Computed values

Formula; Space group; System; Functional; Remark; Result
B3 aluminum arsenide; -; complex of Te replacing As and Si replacing Al, in its lowest form at each charge; HSE06 hybrid DFT; "the pair may not be bound; not checked against measurements"; "Fermi level above EV at which the stable charge state changes between +2 and 0, for a hydrostatic volume change of -1.5% 1.287 eV; Fermi level above EV at which the stable charge state changes between +2 and 0, for a hydrostatic volume change of +1.5% 1.294 eV; Ev-referenced +2/0 charge-state transition energy at -2% biaxial strain in the (001) plane, most favourable orientation 1.210 eV; Ev-referenced +2/0 charge-state transition energy at +2% biaxial strain in the (001) plane, most favourable orientation 1.168 eV; ε(+2/0) − E_VBM for the lowest-energy orientation under [110] uniaxial stress at -1% strain 1.222 eV; ε(+2/0) − E_VBM for the lowest-energy orientation under [110] uniaxial stress at +1% strain 1.254 eV"
clean InP(110); -; "surface In atom (bonded to 3 P, and to Cl of the adsorbate; 0.3 Å below the adsorbate-free surface's top heavy atom) beside the adsorbed product of the step TiCl4 → TiCl3* + Cl*, coverage 0.68 per nm²"; r2SCAN ΔSCF on r2SCAN+rVV10 geometries; "its lab check passed, but had no case like this; the product may have lower forms"; "indium 3d5/2 core-electron binding energy shift (ΔCEBE) from the same level in the substrate 0.08 eV; In 3d5/2 BE shift from the substrate line (initial-state part only) -0.19 eV; relaxation contribution to the In 3d5/2 chemical shift with respect to the substrate peak 0.27 eV"
Ga at the Σ5 (001) twist grain boundary in bcc Mo; -; one solute atom per 0.99 nm²; DFT (PBEsol); only its sign in r2SCAN was checked against measurements; Rice-Wang embrittlement energy per solute atom, signed negative for embrittlers and positive for cohesion enhancers, solute not redistributed after cleavage -1.04 eV
cubic MgZn₇Se₈; #216; Mn replacing Mg, an ordered alloy; DD-RSH-CAM; -; "r_min(Mn–Se), charge state q = 0 2.53 Å; off-center displacement of Mn (charge state 0) 0.00 Å"
aqueous HF etching of the Si–Si bond in SiH(NH₂)₂-SiH₃, a cluster model of Si-rich nitride; -; 3 further explicit waters, etchant at 1 mol/L, associative path; PBE0-D3(BJ)/SMD//B3LYP-D4; "this method missed its lab check; probably overstates the barrier, as another protonated group would leave first"; "overall free-energy barrier ΔG‡ (25 °C, largest climb from the reactants or any earlier minimum) 58.0 kJ/mol; log10 of the per-bond transition state theory rate in s⁻¹ at 25 °C in 1 M etchant 2.6"
the intermediate in the aqueous cleavage of the In-P bond of In(OH)2(H2O)-PH2 (a cluster model of InP) by OH⁻; -; "3 further explicit waters, etchant at 1 mol/L, hydrolysis; at this point: with the bond broken and no new group other than water on the metal"; ωB97M-V/SMD//B3LYP-D4; -; Wiberg bond order between the central In and the leaving P 0.05
β-Si₃N₄(0001) with NH₂ and NH coverages of 6.0 and 6.0 nm⁻²; -; "band of the Si-N stretch of NH2 bonded to Si (mixed with the motion of the slab's own bonds; 9 modes per cell), 1.5 nm² cell"; DFT (PBEsol); -; avg. bond length (stretching bonds) 1.732 Å
LaF3(0001); -; ligand transfer F* + SiBr(CH3)3 → Br* + SiF(CH3)3, which hands Br to a top La atom (originally bonded to 9 F), 1.33 nm² cell; HSE06-D3(BJ)//r2SCAN+rVV10; r2SCAN+rVV10 missed its lab check on barriers; "ΔE‡ relative to the adsorbed state 0.74 eV; TS energy relative to separated reactants -0.01 eV; ETS − E_products(ads) 0.49 eV"
monoclinic InGaZnO₄ (IGZO); #10; complex of a Ga vacancy and Si replacing Ga, with its cations ordered, net spin 1 μB at charge -1 and 0 μB at charge -2, in a metastable form at charge -1; HSE06 + one-dimensional multiphonon theory; "one charge is never the lowest (negative U); such values missed their lab check badly, and real capture can be far faster"; "direct nonradiative multiphonon electron capture cross section at T = 300 K, initial charge state -1 5.6e-18 cm²; direct nonradiative multiphonon electron capture cross section at T = 150 K, initial charge state -1 1.3e-18 cm²; direct nonradiative multiphonon electron capture cross section at T = 450 K, initial charge state -1 1.1e-17 cm²; electron trapping coefficient at 300 K via direct multiphonon emission, trap charge state -1 prior to capture 1.3e-10 cm³/s; apparent activation energy for thermally activated electron capture, from σn(T) near 300 K, capture at charge -1 0.05 eV"
H interstitial in an amorphous Sn-Zn mixed oxide (Sn:Zn = 1:1 by moles of metal); -; -; DD-PBE0; "a learned potential made the glass; not checked against measurements; some of its traps are shallow in r2SCAN, and may ionise in a larger cell"; "standard deviation of the (+1/-1) charge transition level over sites 0.27 eV; site-to-site standard deviation of the +1/-1 thermodynamic transition level, allowing any energy-lowering hop in each charge state 0.26 eV"
hexagonal TaN (tantalum nitride); #189; Fe replacing Ta, the lowest of the inequivalent sites, rich limits set by the pure elements or spontaneous vacancies, ignoring other compounds; optB86b-vdW on r2SCAN geometries; "not checked against measurements; may not be converged with the cell's size"; "heat of solution of bulk iron at the Ta-rich limit 2.49 eV; heat of solution of bulk iron at the N-rich limit -0.19 eV"
orthorhombic TiSi (titanium monosilicide); #62; interstitial Fe (Feᵢ) diffusion, axes b < c < a; optB86b-vdW on r2SCAN geometries; not checked against measurements; "migration energy along [010] 1.50 eV; migration barrier in all three dimensions 1.98 eV; dissolution energy of Fe at the rate-limiting saddle point (reference: bulk iron) 3.47 eV"
α-cristobalite SiO₂(101) surface with 4.9 single silanol groups per nm²; -; "band of the Hf-N stretch of NH bonded to Hf and N (mixed with the motion of the slab's own bonds; one mode per cell) at the reacting site after the step O-HfCl3* + Me2NNH2 → O-HfCl2(NHNMe2)* + HCl (earlier: HfCl4 binds at O-H and loses Cl as HCl), 1.6 nm² cell"; rev-vdW-DF2; "not checked against measurements; the product may have lower forms; less sure, as it couples to atoms that were held"; surface-normal component of the infrared intensity per cell 0.9 km/mol
Ti(OiPr)4 adsorbed on W(110), with half a layer of O in threefold hollows (2×1); -; coverage 0.59 per nm², intact; rev-vdW-DF2; -; shortest bond length between an O atom of the adsorbate and an W atom of the surface 2.13 Å
monoclinic gallium oxide; -; complex of an interstitial H atom and Ca replacing Ga, charge 0, on the Ga site with 6 O at 1.94 to 2.07 Å, atom: O with 2 Ga at 1.79 to 1.80 Å and 1 Ca at 2.15 Å, 2.2 Å from the defect; PBEsol ΔSCF on r2SCAN geometries; such values missed their lab check; "ΔEB(O 1s) relative to the same site in the perfect lattice -0.69 eV; O 1s core-level shift with respect to the site-averaged pristine bulk value -0.58 eV"
ferroelectric orthorhombic hafnium oxide; -; complex of an O vacancy and Ti replacing Hf, charge -2, spin 1, on the O site with 4 Hf at a mean 2.18 Å, about C1 symmetry, nucleus: Hf with 7 O at 2.05 to 2.23 Å, 3.5 Å from the atom with the most spin; HSE06 hybrid DFT; the electron may be partly the host's own; "local spin population from Voronoi analysis 0.003 electrons; d-projected spin magnetization within the atom's PAW sphere 0.003 electrons"
initially bare Al(111), then modified (added F: 14.5 per nm²); -; recoil ejection of AlF from the surface, kick along the outward normal to the group AlF as a whole, which has 1 Al-Al and 4 Al-F bonds to the surface and whose Al lies 1.46 Å below the highest atom, 0.83 nm² cell at 0 K; PBEsol on r2SCAN geometries; the same calculation in r2SCAN missed its lab check on differences between elements' cohesive energies; neutral AlF removal energy at frozen geometry 7.57 eV
free-standing (011) slab of polar orthorhombic (Pca21) ZrO₂ with 4 cation layers; -; polar axis c, with 3 H2O taken up on each face and 1 × (H⁺ taken off on the positive face and H⁺ added on the negative face) per 38 Å² cell; one-shot HSE06 on r2SCAN+rVV10 orbitals and geometries; "not checked against measurements; some molecules are loosely bound and turn easily; sensitive to the arrangement of H; the k-mesh can miss a band edge"; depth of the bulk conduction band minimum below the vacuum level of the positive polar face 1.31 eV
(100) germanium with a 2×1 dimer reconstruction and every dimer atom singly H-terminated; -; etch step (*Ge)2(*GeH)Ge(CH3) + HCl(g) → (*Ge)2GeCl(CH3) + *GeH2 (HCl breaking the Ge-Ge dimer bond), 1.28 nm² cell; HSE06-D3(BJ)//r2SCAN+rVV10; r2SCAN+rVV10 missed its lab check on barriers; "intrinsic activation barrier (referenced to the adsorbed reactants) 1.37 eV; barrier height relative to the separated reactants 1.18 eV; reverse activation barrier 1.62 eV; ΔE‡_overall (maximum of Ej − Ei with state j after state i) 1.37 eV"
clean InN(0001)-(2×2) surface with In adatoms; -; neutral Ge atom on In's site, 1.30 nm² cell; RPBE//r2SCAN+rVV10; "r2SCAN+rVV10 missed its lab check; the polar slab has an unscreened field"; "5th-layer-to-adatom segregation energy (negative if favourable) 0.55 eV; segregation energy to an adatom-bearing site of the outermost atomic layer from the fifth (negative values favor segregation) -0.15 eV; E_seg from atomic layer 5 to a 3-fold surface-layer site (negative if favourable) 0.32 eV; segregation energy from the fifth to the third atomic layer (negative if favorable) -0.18 eV"
added nitrogen atom in amorphous Ru₈₀P₂₀; -; in one cell, at the highest saddle of the easiest endless path, with nearby atoms Ru 1.87, Ru 1.89, Ru 1.93 Å away; r2SCAN meta-GGA; a learned potential made the glass; "Bader charge QB of nitrogen -0.95 e; approx. partial volume V_N 10.3 Å^3; largest displacement of any host atom (here Ru) 0.56 Å"
PbF₂(111) in the β phase; -; reaction Pb* + 2 F* + 2 H(Me2amd)(g) → Pb vacancy + Pb(Me2amd)2(g) + 2 HF(g) (Me2amd = N,N'-dimethylacetamidinate) at a top Pb atom (originally bonded to 7 F), 1.35 nm² cell; rev-vdW-DF2//r2SCAN+rVV10; "r2SCAN+rVV10 missed its lab check on which materials etch; may include a rearrangement of the surface; the vacancy's form may be peculiar to r2SCAN+rVV10"; overall reaction energy, normalised to the number of atoms removed 3.83 eV
amorphous In-Ga-O with In:Ga = 1:5; -; "O atom (bonded to 3 Ga; 1.77 Å from the defect) at interstitial H (charge -1; as a hydroxyl; nearest metals Ga at 2.4 Å, Ga at 2.5 Å, In at 2.6 Å, Ga at 3.0 Å and Ga at 3.1 Å)"; LAK on r2SCAN geometries; "such values missed their lab check; a learned potential made the glass; metals trap two of the electrons, and in HSE06 such forms are almost never as stable as charge +1"; nuclear quadrupole coupling constant C_Q of ¹⁷O 4.10 MHz
product complex of the gas-phase protolysis Ni(CH2CHCH2)Cp + CH3CH(CH3)OH → Ni(CH3CH(CH3)O)Cp + CH3CHCH2; -; singlet; PW6B95-D3(BJ)//ωB97X-D3(BJ); not checked against measurements; ΔH(298 K) relative to separated reactants -2.8 kJ/mol
wurtzite AlN; P63mc; Cl on N's site, net spin 1 μB at charge +1 and 0 μB at charge 0, in a metastable form at charge 0; HSE06 hybrid DFT; such energies were too low in their lab check; "vertical optical ionization energy, electron to the conduction band, initial charge state 0 1.58 eV; vertical emission energy for radiative hole capture at charge state 0 4.02 eV"
a shorted capacitor of polar (Pca21) HfO2 (001) between Mo(110) electrodes; -; 8 cation planes thick, bcc Mo strained to fit the film, abrupt single-domain model, polarization counted from cubic fluorite, with 1/2 N added for each outermost cation at its top interface, polarized away from the top interface, at the interface that the polarization points toward; r2SCAN+rVV10; not checked against measurements; "surface density of contacts between the film's O and the electrode's Mo 8.9 per nm²; shortest O(film)–Mo(electrode) distance 2.07 Å; average O(film)–Mo(electrode) contact distance 2.14 Å; surface density of contacts between the film's Hf and the electrode's Mo 28.0 per nm²; shortest Hf(film)–Mo(electrode) distance 2.81 Å; average Hf(film)–Mo(electrode) contact distance 3.23 Å"
sapphire (alumina); -; complex of Hf replacing Al and C replacing Al, charge +1, spin 1/2, about C3 symmetry, nucleus: O with 1 C at 1.39 Å and 3 Al at 1.96 to 2.21 Å, 1.39 Å from the atom with the most spin, mean of 3 alike; r2SCAN on HSE06 geometries; "this charge is never the stable one; in a test radical the isotropic part was over 25% off the all-electron value"; "¹⁷O hyperfine coupling (Axx + Ayy + Azz)/3 -42.9 MHz; uniaxial hyperfine constant b of the oxygen-17 nucleus (A∥ = a + 2b) -12.6 MHz"
lone HCl molecule on free-standing graphene with a one-ring nanopore of six missing atoms; -; -; rev-vdW-DF2 on r2SCAN+rVV10 geometries; "r2SCAN+rVV10 missed its lab check on the few such cases measured; the molecule can also react with the sheet"; physisorption energy (negative if bound) -0.249 eV
surface reaction RhCl(PF₃)₂(ads) + Si(ads) → Rh(PF₃)₂(ads) + SiCl(ads) on Rh(211); -; -; harmonic transition-state theory on rev-vdW-DF2; "this method missed its lab check on barriers; a bond is so stretched that an adsorbate may be little more than its pieces; a lower path, on which other bonds change too, may exist; the barrier may be far too high, as the path may not begin at the reactant's lowest pose"; "base-10 logarithm of the per-site forward rate constant in s⁻¹ at 200 °C and unit coverages -4.5; base-10 logarithm of the per-site forward rate constant in s⁻¹ at 300 °C and unit coverages -1.5; base-10 logarithm of the per-site forward rate constant in s⁻¹ at 400 °C and unit coverages 0.6"
diamond cubic silicon; -; complex of Te on a lattice site and Te on a lattice site, charge +1, spin 1/2, about C3v symmetry, nucleus: Si with 4 Si at 2.36 Å, 4.48 Å from the atom with the most spin, mean of 3 alike; DD-PBE0 on HSE06 geometries; "probably depends on the cell's size; the isotropic part lacks core polarization"; "isotropic part of the ²⁹Si hyperfine tensor -19.2 MHz; anisotropic ²⁹Si hyperfine constant b (A∥ = a + 2b) 0.10 MHz"
bare Cu(111); -; "surface Cu atom (bonded to 9 Cu, and to Cu of the adsorbate; level with the adsorbate-free surface's top heavy atom; one of 3 alike) beside the adsorbed product of the step Cu(acac)2 → Cu(acac)* + acac*, coverage 1.14 per nm²"; PBEsol ΔSCF on r2SCAN+rVV10 geometries; "its lab check passed, but had no case like this; the product may have lower forms"; "Cu 2p3/2 binding energy (referenced to the Fermi level, calibrated to one measured line) 932.62 eV; copper 2p3/2 core-electron binding energy shift (ΔCEBE) from the same level in the substrate -0.20 eV"
Cu on a Si site at the Si-terminated NiSi₂(111)/N-terminated TiN(111) coincidence interface; -; substituting on the most open Si site, one solute atom per 0.88 nm², matched at 7:12 surface cells, rotated by 10.9°, TiN strained by -2.8% and -2.8%; r2SCAN meta-GGA; "not checked against measurements; an idealized interface, with no sites tried inside the TiN"; E_seg vs. substitutional solute in bulk NiSi₂ (E_seg < 0: segregation favored) 1.27 eV